Q: What does revPBE0 give for RbYIn2Br6 in R3, no. 146 (biaxial ε∥ = +1.6%, (10-10) plane)?
A: The calculated direct band gap is 4.960 eV.

Task: estimate the r2SCAN meta-GGA result for Mg2Pb3S3Se2 in Imm2.
Answer: average electron effective mass 0.30 m_e

Task: estimate the HSE06 hybrid DFT result for FeCoPtAu5 in Pmm2, no. 25.
Answer: magnetic moment per atom 0.73 μB/atom

Q: What does PET-OMAD-S (machine-learned potential) give for CaZnSi in P63/mmc, no. 194?
A: The cell volume per atom is 20.4 Å^3/atom.

Task: estimate the r2SCAN meta-GGA result for MgCd7SeTe7 in Pmm2, no. 25.
Answer: harmonic mean of the directional hole effective masses 0.256 m_e

Task: estimate the GGA-PBEsol result for Co3Si in P63/mmc, no. 194 (+3% [0001] uniaxial strain, lateral dimensions fixed).
Answer: density of states within about 0.2 eV of the Fermi energy 1.184 states/eV per atom, elastic strain energy 13.91 meV per atom and uniaxial normal stress (compression negative) 14.10 GPa

Task: estimate the MACE-MPA-0 (machine-learned potential) result for Pt5GeP in P4/mmm, no. 123.
Answer: formation energy -0.33 eV per atom

Q: What does HSE06 hybrid DFT give for BaSr3SeTe3 in Amm2, no. 38 (biaxial ε∥ = -2%, (010) plane)?
A: The calculated band-gap energy is 2.35 eV.

Q: What does GGA-PBEsol give for ordered Ga0.8Al0.2P in I-4m2, no. 119 (external pressure of 4.5 GPa) (remark: doubtful)?
A: The index of refraction n for 193 nm light is 1.182.

Q: What does HISS give for 36H-SiC (biaxial ε∥ = +1%, (0001) plane)?
A: The calculated band-gap energy is 3.19 eV.
In the lab, unstrained SiC (α, P63mc) shows a band gap of 3.02 eV (indirect).

Task: estimate the HSEsol result for TaReTe4 in Pmma, no. 51.
Answer: onset of the high-absorption region (α ≥ 10/μm) 1.305 eV, reflectance at 589 nm 42.51 %, index of refraction n for 589 nm light 4.462, optical constant k at λ = 589 nm 1.101, index of refraction n for 193 nm light 1.527 and optical constant k at λ = 193 nm 2.367

Q: What does r2SCAN meta-GGA give for NbMoCo in P3m1, no. 156?
A: The cell volume per atom is 15.1 Å^3/atom.

Q: What does rev-vdW-DF2 give for ordered GeS0.5Se0.5 in Pmn21, no. 31 (biaxial ε∥ = -0.8%, (010) plane)?
A: The harmonic mean of the directional hole effective masses is 0.276 m_e, the elastic strain energy is 1.029 meV per atom and the average in-plane normal stress (+ tensile, − compressive) is -0.824 GPa.

Q: What does PET-OMat-S (machine-learned potential) give for BaMoO4 in I41/a, no. 88 (external pressure of 16 GPa)?
A: The cell volume per atom is 14.4 Å^3/atom.

Q: What does HSE06 hybrid DFT give for In5Ga2As7 in R3m?
A: The calculated direct band gap is 0.366 eV.

Q: What does PET-OMAD-S (machine-learned potential) give for Tl5Br4I in C2/m (+3% biaxial strain in the (001) plane)?
A: The cell volume per atom is 36.8 Å^3/atom.

Q: What does GGA-PBEsol give for Fe3PtCo4 in P4/mmm, no. 123?
A: The cell volume per atom is 11.5 Å^3/atom.

Task: estimate the AM05 result for Nb6GaGe in Pm-3.
Answer: density of states within about 0.2 eV of the Fermi energy 1.435 states/eV per atom

Q: What does r2SCAN+D3(BJ) give for HfSe2 in R-3m, no. 166?
A: The cell volume per atom is 25.3 Å^3/atom.

Task: estimate the r2SCAN meta-GGA result for Ga2Al4Sb3As3 in Cm.
Answer: harmonic mean of the directional hole effective masses 0.185 m_e

Q: What does DFT-LDA give for Ag2CuNTe4 in I-4, no. 82?
A: The density of states within about 0.4 eV of the Fermi energy is 0.477 states/eV per atom.

Q: What does mBEEF give for Bi8TeSe3O2 in Pm (remark: doubtful: it includes the strain energy of another functional's geometry)?
A: The formation energy is -0.31 eV per atom.

Task: estimate the r2SCAN meta-GGA result for Hf3Ti2In3 in Immm, no. 71.
Answer: density of states within about 0.2 eV of the Fermi energy 0.738 states/eV per atom

Q: What does r2SCAN meta-GGA give for Pd4In3Sn3 in P2/c, no. 13?
A: The density of states within about 0.4 eV of the Fermi energy is 0.350 states/eV per atom.

Task: estimate the DFT-LDA result for AuC6F5 in Cmcm, no. 63.
Answer: cell volume per atom 12.3 Å^3/atom

Task: estimate the HSE06 hybrid DFT result for Co9InSn2 in P-3m1, no. 164 (keeping the Co9AuSn2 lattice).
Answer: magnetic moment per atom 1.36 μB/atom

Q: What does SevenNet-0 (machine-learned potential) give for Cu2In5 in C2/m (remark: doubtful: it relaxed to a cell whose proportions differ from the given one's by over 8%)?
A: The formation energy is 0.09 eV per atom.

Q: What does PET-MAD-S 1.6 (machine-learned potential) give for Na2Li2CaBi2 in R-3m, no. 166?
A: The lowest q = 0 optical phonon frequency ν_opt (minus sign if imaginary) is 54.01 1/cm.

Task: estimate the r2SCAN meta-GGA result for HfTi4N in C2/c, no. 15 (+3.6% (010) biaxial strain, out-of-plane dimension fixed).
Answer: density of states within about 0.4 eV of the Fermi energy 0.895 states/eV per atom, elastic strain energy 36.95 meV per atom and average in-plane normal stress (+ tensile, − compressive) 9.802 GPa

Task: estimate the r2SCAN meta-GGA result for CuFeCoSnGe in Pmma, no. 51 (magnetic configuration: parallel).
Answer: maximum site-projected spin moment 2.402 Bohr magnetons

Q: What does evGW@r2SCAN give for Ba2AgLiTe2F2 in P-4m2, no. 115 (under +4.5% shear between [001] and [100])?
A: The calculated band-gap energy is 3.68 eV.

Task: estimate the r2SCAN meta-GGA result for Cd2InSbO6 in R3, no. 146.
Answer: cell volume per atom 12.6 Å^3/atom